[r2SCAN+rVV10//rev-vdW-DF2] NH2NH on Ru(10-15) precovered with C7H11 (2,4-dimethylpentadienyl) at 1.2 per nm², 1.69 nm² cell, dmpd: 2,4-dimethylpentadienyl (remark: the same calculation in rev-vdW-DF2 missed its lab check on clean surfaces; the clean surface was searched harder than the layer; the clean surface's cell may differ in width): adsorption energy difference from the bare surface (positive if weaker) = 0.31 eV
[rev-vdW-DF2] Rh(CO)2 adsorbed on Rh(111) precovered with 9.9 O per nm², 1.01 nm² cell (remark: this method missed its lab check on clean surfaces; a ligand is bound by another atom than usual; the search may have missed a lower arrangement of the layer): adsorption energy difference from the bare surface (positive if weaker) = 1.05 eV
[optB88-vdW//rev-vdW-DF2] H atom adsorbed on Ir(211) precovered with 2.2 methylcyclopentadienyl (MeCp) groups per nm², 1.82 nm² cell (remark: the same calculation in rev-vdW-DF2 missed its lab check on clean surfaces; the clean surface's cell may differ in width): adsorption energy difference from the bare surface (positive if weaker) = 0.11 eV